DFT results

Calculations on BaCu4Sn2 [I4/mcm] with r²SCAN yield a bulk modulus of 78 GPa. With r²SCAN, we obtain for Co2Rh3 [C2/m] a bulk modulus of 220 GPa. Calculations on BaWN3 [P21/c] with r2SCAN shifted to the HSE06 gap yield a calculated onset above band gap of 0.07 eV, an onset of direct absorption at 10 per μm of 2.38 eV, a direct absorption at 589 nm of 0.00 per μm and an efficiency of an ideal solar cell 0.5 μm thick by direct absorption of 14.9 %. With r²SCAN, we obtain for SrAlGe3 [I4mm] a mean interband ε2 from 800 to 2500 nm of 25. With r2SCAN+U, we obtain for CrPaOsO6 [P-31c] a volume of 11.6 Å³ per atom. Calculations on Pd2AuAs [Cmcm] with r²SCAN yield a colour CIELAB (L*) of 79, a colour CIELAB (a*) of 2, a colour CIELAB (b*) of 8 and a colour CIELAB (C*) of 8. Calculations on Nb5P4 [I4/m] with r²SCAN yield a colour CIELAB (L*) of 74, a colour CIELAB (a*) of 3, a colour CIELAB (b*) of 2 and a colour CIELAB (C*) of 3. With r²SCAN, we obtain for Sr2MnNi3As4 [P-4m2] a shear modulus of 49.6 GPa, a Young's modulus of 125 GPa, a Poisson ratio of 0.26, a density of 6.54 g/cm³, a hydrostatic bulk modulus of 87.9 GPa and a universal anisotropy index of 0.23. In the lab, Na2Sn(OH)6 (R-3) shows a refractive index of 1.568 (hexagonal, single crystal, at 589 nm, in the basal plane) and a refractive index of 1.582 (hexagonal, single crystal, at 589 nm, along c). Calculations on sodium hexahydroxostannate(IV) [R-3] with r2SCAN+rVV10 shifted to the HSE06 gap yield a refractive index at 589 nm (across c) of 1.60 and a refractive index at 589 nm (along c) of 1.59. Calculations on Na2BiInTe4 [P2/m] with r2SCAN + spin-orbit coupling yield a valence spin splitting of 0.00 meV, a valence spin splitting coefficient α of 0.00 eV Å, a conduction spin splitting of 0.00 meV and a conduction spin splitting coefficient α of 0.00 eV Å. With r2SCAN+rVV10, we obtain for C22H32MnN12O10 [P-1] an energy above hull of 181 meV/atom, a cohesive energy of 4.71 eV/atom and a density of 1.69 g/cm³. Calculations on BaPb2MnCl8 [P2/m] with r2SCAN+U+rVV10 yield a calculated least direct gap of 3.63 eV and a calculated band gap with spin-orbit coupling of 3.04 eV.